Calculated properties

formula  case  method  remark  binding energy of F relative to a free F atom (positive if bound), Fermi level at the VBM of amorphous InGaZnO4 [eV]  energy released on binding a free F atom, with the Fermi level at mid-gap of amorphous InGaZnO4 [eV]  detachment energy of fluorine as a free atom when the Fermi level lies at the conduction band edge of amorphous InGaZnO4 [eV]
O vacancy with added F near the amorphous SiO2/amorphous InGaZnO4 interface (model 2)  distance from interface 1 into the amorphous InGaZnO4: 2.3 Å  DFT-r2SCAN  one site in one model; the defect moves or rebonds away from this site; an unsure charge correction; a lower structure may be missing; not checked against measurements  2.63  3.38  4.14